compound	symmetry	system	method	remark	calculated energy band gap [eV]
MgZnIn₄Si₂N₈	Amm2	-	HSE06	-	2.19
HfSnO₄	P2/c	-	HSE06	-	5.26
ZrPd7As2	I4/mmm	(100) surface, 4.0 Å film	r2SCAN	-	0.00
YAl3O6	-	(100) film, about 10 Å thick (on the ordered crystal's own axes), with Lu for the outermost Al	HSE06	-	1.35
Co₂PdAl₃	P4/mmm	(1 1 0) face, thickness t = 7.9 Å	HSE12s	-	0.00
Y₂SbTe	P4/mmm	(1 1 0) face, thickness t = 18.3 Å	HSE06	-	0.00
Pb₈Se₅STe₂	F222	-	vdW-DF-cx	doubtful: the cell's symmetry or starting geometry may have kept it from a lower structure	0.31
Ni5SnSe2	I4/mmm	-	HSEsol	-	0.00